DFT results

PBEsol run on ordered Si0.5Ge0.5 (Pmma, #51), neutral Ge-on-Si antisite (Ge_Si), in-plane biaxial strain of +3%, (010) orientation (pseudocubic {110}), 32-atom simulation cell finished: average displacement of first-nearest-neighbor atoms away from the defect site = 0.041 angstrom, maximum atomic displacement in the host lattice = 0.043 angstrom
r2SCAN run on VWN2 (Imm2), neutral N vacancy, 32-atom cell finished: average displacement of first-nearest-neighbor atoms away from the defect site = -0.005 angstrom, maximum atomic displacement in the host lattice = 0.033 angstrom
PBEsol run on ordered CdSe0.25Te0.75 (P3m1, #156), neutral Cd vacancy (V_Cd) (site 4 of 4), 32-atom simulation cell finished: average displacement of first-nearest-neighbor atoms away from the defect site = -0.275 angstrom, maximum atomic displacement in the host lattice = 0.334 angstrom
PBE run on ordered GaP0.5Sb0.5 (P-4m2, #115), neutral P-on-Ga antisite (P_Ga), 32-atom simulation cell finished: average displacement of first-nearest-neighbor atoms away from the defect site = 0.006 angstrom, maximum atomic displacement in the host lattice = 0.207 angstrom
PBEsol run on magnesium gallate (MgGa2O4) (R3m, #160), neutral O vacancy (V_O) (site 2 of 4), 28-atom simulation cell finished: average displacement of first-nearest-neighbor atoms away from the defect site = -0.062 angstrom, maximum atomic displacement in the host lattice = 0.526 angstrom
rev-vdW-DF2 run on GeBiSb3Te7 (P3m1, #156), neutral Te vacancy (V_Te) (site 5 of 7), 36-atom simulation cell finished: average displacement of first-nearest-neighbor atoms away from the defect site = -0.083 angstrom, maximum atomic displacement in the host lattice = 0.818 angstrom
r2SCAN run on ordered InP0.5Sb0.5 (R3m, #160), neutral P vacancy (V_P), 28-atom simulation cell finished: average displacement of first-nearest-neighbor atoms away from the defect site = -0.294 angstrom, maximum atomic displacement in the host lattice = 1.207 angstrom
PBE run on 4H-zinc sulfide, neutral S vacancy (V_S) (site 2 of 2), biaxial ε_∥ = +2.4% on (0001), 32 atoms/cell finished: average displacement of first-nearest-neighbor atoms away from the defect site = -0.086 angstrom, maximum atomic displacement in the host lattice = 0.663 angstrom